Simulation summary

Q: What does LDA give for V5Pd [Cmmm]?
A: The formation energy from the elements is -0.11 eV per atom.